Calculated properties

## tetragonal ordered Fe3Ge0.5Si0.5 (P4/mmm, #123)
r²SCAN results
Fe 3d PDOS at EF (states/eV/Fe atom): 0.36
Ge 4s PDOS at EF (states/eV/Ge atom): 0.040
Ge 4p PDOS at EF (states/eV/Ge atom): 0.31
Si 3p PDOS at EF (states/eV/Si atom): 0.30

## Ca5Y3S8 (R-3m)
r²SCAN results
Ca 3d PDOS at EF (states/eV/Ca atom): 0.27
Y 4d PDOS at EF (states/eV/Y atom): 0.92
S 3p PDOS at EF (states/eV/S atom): 0.050